Q: What does r2SCAN give for a Zn atom (bonded to 4 O at 1.90 to 2.03 Å) (the 3rd highest in coupling of 4 such) in amorphous In-Zn oxide (In:Zn = 1:3) (defect-free, quenched sample 5) (remark: such values missed their lab check; a learned potential made the glass; the sign means little, as η is near 1)?
A: The ⁶⁷Zn quadrupolar coupling constant C_Q is -22.3 MHz and the quadrupole asymmetry parameter η is 0.95.

Task: estimate the HSE06 result for Ga-vacancy defect near the interface of a pseudomorphically strained Al0.25Ga0.75N epilayer on GaN(0001) (1.0 Å into the Al0.25Ga0.75N from interface 2, the N face, (000-1), of GaN against Al0.25Ga0.75N, at a site bonded to 4 N, Fermi level at the VBM of GaN, against α-Ga) (remark: one site in one model; the defect moves or rebonds away from this site; not converged with the cell's size; a hybrid's energy for a metal is a doubtful reference; not checked against measurements).
Answer: formation energy of the +3 charge state 5.59 eV

Q: What does binary-encounter-Bethe (BEB) theory on G0W0 levels//ωB97X-D3(BJ) give for gaseous Zn(allyl) (name: (allyl)zinc) (remark: not checked against measurements)?
A: The total electron impact ionisation cross-section at 8 eV is 0.151 Å², the total electron impact ionisation cross-section at 10 eV is 0.708 Å², the total electron impact ionisation cross-section at 12 eV is 1.41 Å², the total electron impact ionisation cross-section at 15 eV is 2.81 Å², the total electron impact ionisation cross-section at 20 eV is 5.22 Å² and the total electron impact ionisation cross-section at 30 eV is 8.61 Å².

Task: estimate the PBEsol result for Mg_5 on clean InP(110) (lowest form found, unreacted with the surface) (remark: the same calculation in r2SCAN+rVV10 missed its lab check; the intact adatom is only metastable; a larger cell may hold a lower, longer shape; the flat form isn't level).
Answer: average adatom–adatom binding energy per atom of the cluster, isolated-adatom reference (positive = attractive) -0.04 eV

Task: estimate the HSE06 on r2SCAN geometries result for an O atom (neighbours Ga at 1.86 Å (which has 3 O), Zn at 1.96 Å (4 O), Zn at 2.02 Å (5 O), Zn at 2.03 Å (5 O); 2.9 Å from the defect) at an O vacancy (charge 0; the missing O was bonded to 1 In, 1 Ga and 2 Zn; nearest metals Ga at 1.4 Å, Zn at 1.6 Å, Zn at 1.7 Å, In at 2.7 Å and Zn at 3.3 Å) in a-In–Ga–Zn–O with cation ratio In:Ga:Zn = 5:1:6 (remark: such values missed their lab check; a learned potential made the glass).
Answer: ¹⁷O quadrupolar coupling constant C_Q -3.08 MHz and quadrupole asymmetry parameter η 0.75

Task: estimate the r2SCAN+rVV10 result for an S atom (bonded to 2 H, and to Ta of the surface) of intact adsorbed H2S on structurally distorted (100)-oriented cubic TaN with a bare surface (coverage 0.65 per nm²) (remark: the thin slab distorts; the surface is metastable, as it has a lower form; at best metastable, as a reacted form is lower).
Answer: d(S–H) 1.35 Å, distance from adsorbate S to the bonded surface Ta atom 2.63 Å and height above the topmost non-hydrogen atom of the adsorbate-free surface 2.0 Å

Task: estimate the RPBE//rev-vdW-DF2 result for the surface reaction CH3CH2OH* → CH2CH2OH* + H* over Ru(0001) at a Me-amd coverage of 3.1 per nm² (1.59 nm² cell, Me-amd: N,N'-dimethylacetamidinate).
Answer: reverse reaction barrier with respect to separately adsorbed products 0.53 eV and E_TS − E(gas-phase reactant) 2.60 eV

Task: estimate the PBEsol ΔSCF on r2SCAN+rVV10 geometries result for a C atom (in a molecule with no bond to the surface; bonded to 4 C; C-C 1.51 to 1.54 Å) of intact adsorbed 2,2,6,6-tetramethyl-3,5-heptanedione (enol) on hydroxylated α-Al2O3(0001), with 15.3 bridging OH per nm² (coverage 0.73 per nm²) (remark: its lab check passed, but had no case like this).
Answer: C 1s core ionization energy (relative to the vacuum level of the surface with no adsorbate, calibrated using one experimental peak) 290.75 eV

Q: What does r2SCAN+rVV10 on rescaled r2SCAN geometries give for Cl trapped at a vacancy of Ti in Ti5Si3 [P63/mcm] (the lowest of the inequivalent Ti sites, Cl next to 5 Ti) (remark: not checked against measurements; includes the vacancy's move to another kind of site; a site further from the vacancy may bind it more)?
A: The vacancy trapping energy of interstitial chlorine neglecting zero-point energy (positive when trapping is favorable) is -0.02 eV and the E_b(Cl–vacancy) for interstitial Cl (positive = bound, incl. r²SCAN ZPE) is -0.01 eV.

Q: What does rev-vdW-DF2 give for the reaction ZrCl2* → ZrCl* + Cl* on Al-terminated D023-ZrAl3(110) (remark: this method puts whole depositions too far uphill)?
A: The ΔE of reaction with adsorbates at infinite separation is 0.10 eV.

Task: estimate the LAK with a full core hole on r2SCAN geometries result for an O atom (neighbours Ga at 1.92 Å (which has 4 O), Ga at 2.15 Å (5 O), In at 2.17 Å (5 O), In at 2.26 Å (6 O)) in amorphous In-Ga-Zn oxide (In:Ga:Zn = 2:3:1) (defect-free, quenched sample 7, 1 eV broadening, energy scale calibrated to ZnO's measured peak) (remark: not checked against measurements; a learned potential made the glass).
Answer: O K-edge absorption cross section at the 1st of 4 peaks 0.99 Mb, O K-edge absorption cross section at the 2nd of 4 peaks 0.72 Mb, O K-edge XANES peak cross-section (peak 3 of 4) 0.49 Mb and O K-edge XAS peak cross-section (peak 4 of 4) 0.42 Mb

Task: estimate the harmonic transition-state theory on rev-vdW-DF2 result for the reaction Mo(CH2CHCH2)Cp(CO)2* → Mo(CH2CHCH)Cp(CO)2* + H* on Mo(110) precovered with 9.1 NH per nm² (1.75 nm² cell) (remark: this method missed its lab check on clean surfaces' barriers; the layer has a lower arrangement that the search missed; the layer rearranges into a higher form than its reference, and a lower one may exist; may be too fast, as any rise to the separated fragments isn't counted).
Answer: log10(k_1/s⁻¹), forward step, T = 200 °C 3.6, log10(k_1/s⁻¹), forward step, T = 300 °C 5.2, log10(k_1/s⁻¹), forward step, T = 400 °C 6.4 and log10 of the reactive sticking probability at 300 °C, assuming no blocking by the layer 0.0